Simulation summary

At the PBE+U level, Mg3Ni3VO8 [C2/m] shows an atomic volume of 10 Å³ per atom.